1. pyrochlore F6Hg2Ni2S: r2SCAN+U band gap pressure coefficient 45.9 meV/GPa, computed hydrostatic deformation potential of the gap (dE_g/dlnV) -4.79 eV, computed hydrostatic deformation potential of the lowest direct gap (dE/d ln V) -4.79 eV, slope of ln(magnetic moment) vs. ln(volume) 0.02, bulk modulus 104 GPa
2. ZrFeIrAl [F-43m]: DFT-r2SCAN band gap pressure coefficient 5.0 meV/GPa, computed hydrostatic deformation potential of the gap (dE_g/dlnV) -1.04 eV, bulk modulus 206 GPa
3. tetragonal AuF6Hf [I4/mmm]: DFT-r2SCAN band gap pressure coefficient -30.0 meV/GPa, computed hydrostatic deformation potential of the gap (dE_g/dlnV) 2.02 eV, computed hydrostatic deformation potential of the lowest direct gap (dE/d ln V) 1.80 eV, slope of ln(magnetic moment) vs. ln(volume) -0.04, bulk modulus 67.3 GPa
4. orthorhombic (NH4)2C2O4·H2O [P21212]: r2SCAN+rVV10 band gap pressure coefficient -38.3 meV/GPa, computed hydrostatic deformation potential of the gap (dE_g/dlnV) 1.05 eV, computed hydrostatic deformation potential of the lowest direct gap (dE/d ln V) 1.05 eV, bulk modulus 27.3 GPa
5. monoclinic C10H16Ag2Br4N4 [P21/c]: r2SCAN+rVV10 band gap pressure coefficient 42.5 meV/GPa, computed hydrostatic deformation potential of the gap (dE_g/dlnV) -0.67 eV, computed hydrostatic deformation potential of the lowest direct gap (dE/d ln V) -0.64 eV, bulk modulus 15.9 GPa
6. olivine lithium cobalt(II) phosphate: r2SCAN+U band gap pressure coefficient -13.1 meV/GPa, computed hydrostatic deformation potential of the gap (dE_g/dlnV) 1.35 eV, computed hydrostatic deformation potential of the lowest direct gap (dE/d ln V) 1.35 eV, slope of ln(magnetic moment) vs. ln(volume) 0.04, bulk modulus 103 GPa
7. monoclinic AlGaS3 [Cc]: DFT-r2SCAN band gap pressure coefficient 69.6 meV/GPa, computed hydrostatic deformation potential of the gap (dE_g/dlnV) -2.46 eV, computed hydrostatic deformation potential of the lowest direct gap (dE/d ln V) -2.33 eV, bulk modulus 35.3 GPa
8. C14H20N2NaO2P [Cc]: r2SCAN+rVV10 band gap pressure coefficient -61.8 meV/GPa, computed hydrostatic deformation potential of the gap (dE_g/dlnV) 0.64 eV, computed hydrostatic deformation potential of the lowest direct gap (dE/d ln V) 0.53 eV, bulk modulus 10.3 GPa
9. HfNb3(PO4)6 [R3]: DFT-r2SCAN band gap pressure coefficient 9.3 meV/GPa, computed hydrostatic deformation potential of the gap (dE_g/dlnV) -0.63 eV, computed hydrostatic deformation potential of the lowest direct gap (dE/d ln V) -0.41 eV, bulk modulus 67.4 GPa
10. orthorhombic Ba2O3Sr [Immm]: DFT-r2SCAN band gap pressure coefficient -34.5 meV/GPa, computed hydrostatic deformation potential of the gap (dE_g/dlnV) 2.75 eV, computed hydrostatic deformation potential of the lowest direct gap (dE/d ln V) 2.75 eV, bulk modulus 79.6 GPa
11. orthorhombic As2MgSr2 [Cmc21]: r2SCAN+rVV10 band gap pressure coefficient -24.3 meV/GPa, computed hydrostatic deformation potential of the gap (dE_g/dlnV) 1.06 eV, computed hydrostatic deformation potential of the lowest direct gap (dE/d ln V) -3.72 eV, bulk modulus 43.5 GPa
12. tetragonal Cu2Fe2O5S2Sr3 [I4/mmm]: DFT-r2SCAN band gap pressure coefficient 53.4 meV/GPa, computed hydrostatic deformation potential of the gap (dE_g/dlnV) -5.44 eV, computed hydrostatic deformation potential of the lowest direct gap (dE/d ln V) -5.56 eV, slope of ln(magnetic moment) vs. ln(volume) 0.12, bulk modulus 102 GPa
13. MgCo5MnO12 [P1]: r2SCAN+U+rVV10 band gap pressure coefficient -26.1 meV/GPa, computed hydrostatic deformation potential of the gap (dE_g/dlnV) 1.87 eV, slope of ln(magnetic moment) vs. ln(volume) 0.53, bulk modulus 71.8 GPa
14. triclinic F6GaTi [P-1]: r2SCAN+U band gap pressure coefficient -63.3 meV/GPa, computed hydrostatic deformation potential of the gap (dE_g/dlnV) 1.44 eV, slope of ln(magnetic moment) vs. ln(volume) 0.09, bulk modulus 22.7 GPa
15. tetragonal F5K2PdRb [P4/mbm]: DFT-r2SCAN band gap pressure coefficient 17.5 meV/GPa, computed hydrostatic deformation potential of the gap (dE_g/dlnV) -0.54 eV, computed hydrostatic deformation potential of the lowest direct gap (dE/d ln V) -0.58 eV, bulk modulus 30.9 GPa
16. Bi2MgTe4 [R-3m]: r2SCAN+rVV10 band gap pressure coefficient -207 meV/GPa, computed hydrostatic deformation potential of the gap (dE_g/dlnV) 6.26 eV, computed hydrostatic deformation potential of the lowest direct gap (dE/d ln V) 2.84 eV, bulk modulus 30.2 GPa